MoH2Cp2 adsorbed on Mo(110) precovered with 11.4 H per nm², surface cell area 1.75 nm² / rev-vdW-DF2 (remark: this method missed its lab check on clean surfaces; an adsorbed state may be short-lived) / E<sub>ads</sub> (negative if bound): -3.41 eV
SiCl<sub>3</sub>OH adsorbed on the Si-terminated (10-11) surface of hexagonal MoSi<sub>2</sub> / optB88-vdW//rev-vdW-DF2 (remark: the same calculation in rev-vdW-DF2 missed its lab check) / E<sub>ads</sub> (negative if bound): -0.66 eV / E<sub>form</sub> using H<sub>2</sub>O, SiH<sub>4</sub>, HCl and H<sub>2</sub> gases as references: -4.06 eV
MoOCl4 adsorbed on a free monolayer of MoS2, coverage 0.72 per nm², intact / HSE06-D3//r²SCAN+rVV10 (remark: not checked against measurements; the gap nearly closes, so it's sensitive to the cell and method) / adsorption energy E<sub>ads</sub> (negative = exothermic): -0.91 eV
XeF2 adsorbed on hydroxylated monoclinic HfO2(-111), with 2.3 terminal OH and 2.3 bridging OH per nm², coverage 0.76 per nm², intact / HSE06-D3//r²SCAN+rVV10 (remark: not checked against measurements; at best metastable, as a reacted form is lower in r2SCAN+rVV10) / adsorption energy E<sub>ads</sub> (negative = exothermic): -1.00 eV
CH<sub>4</sub> adsorbate on W(110) / rev-vdW-DF2 (remark: this method missed its lab check) / E<sub>ads</sub> (negative if bound): -0.12 eV
(allyl)(cyclopentadienyl)palladium adsorbed on hydroxylated α-Al2O3(0001), with 15.3 bridging OH per nm², adsorbed without dissociation, 0.73/nm² / HSE06-D3//r²SCAN+rVV10 (remark: not checked against measurements) / adsorption energy E<sub>ads</sub> (negative = exothermic): -0.98 eV
BH<sub>3</sub>(ad) on a Ru(0001) slab preloaded with 2.5 acac ligands per nm², 1.59 nm² cell, acac: acetylacetonate / rev-vdW-DF2 (remark: this method missed its lab check on clean surfaces) / E<sub>ads</sub> (negative if bound): -2.93 eV
SiMe3(OMe) adsorbed on amorphous Si3N4 with 4.3 NH2 and 4.3 NH per nm², coverage 0.86 per nm², intact / RPA+rSE@PBEsol//r²SCAN+rVV10 (remark: not checked against measurements; one small patch, and a learned potential made the glass; the surface is metastable, as it has a lower form) / adsorption energy E<sub>ads</sub> (negative = exothermic): -0.63 eV
AlH<sub>3</sub> adsorbate on Ni(111) / RPBE//rev-vdW-DF2 (remark: the same calculation in rev-vdW-DF2 missed its lab check) / E<sub>ads</sub> (negative if bound): -1.70 eV / reaction energy for formation from Al(s) and H<sub>2</sub>(g): -0.40 eV
adsorbed WF<sub>6</sub> on the Si<sub>0.5</sub>Ge<sub>0.5</sub>(100)-2×1 surface with singly Cl-terminated dimers (one Cl per dimer atom), adsorbed without dissociation, 0.82/nm² / RPBE-D3//r²SCAN+rVV10 (remark: not checked against measurements; one random arrangement of the alloy) / adsorption energy E<sub>ads</sub> (negative = exothermic): -0.17 eV
B<sub>2</sub>H<sub>6</sub> on the Si(100)-(2×1):H surface, one H on every dimer atom, adsorbed without dissociation, 0.85/nm² / RPBE-D3//r²SCAN+rVV10 (remark: not checked against measurements) / adsorption energy E<sub>ads</sub> (negative = exothermic): -0.19 eV
RuCp2 adsorbed on bare CoSi2(111), ending in a Si-Co-Si trilayer, adsorbed without dissociation, 0.91/nm² / r²SCAN+rVV10 (remark: not checked against measurements) / adsorption energy E<sub>ads</sub> (negative = exothermic): -0.64 eV